β-silicon carbide, Be_Si, 3C polytype, charge 0, spin 1, about C2v symmetry, nucleus: C with 3 Si at 1.87 Å and 1 Be at 2.11 Å, with the most spin, mean of 2 alike by HSE06 hybrid DFT → isotropic ¹³C hyperfine coupling a 29.4 MHz, axial ¹³C hyperfine coupling b (A∥ = a + 2b) 22.0 MHz, net spin on the atom (in its Voronoi cell) 0.484 electrons, net s spin on the atom (in its PAW sphere) 0.017 electrons, net p spin on the atom (in its PAW sphere) 0.260 electrons